According to RPBE, a single Ru adatom on the Co_0.75Mg_0.25 top layer of Co(0001) (remark: the added element's arrangement is assumed) has a nearest Co neighbor distance at the minimum-energy binding site of 2.39 Å, an adsorption height at the most stable site, measured from the clean surface's topmost atom of 0.94 Å, a Bader charge at the lowest-energy site of -0.80 e and a magnitude of the adatom's Hirshfeld magnetic moment (spin only) at the lowest-energy site of 1.83 μB.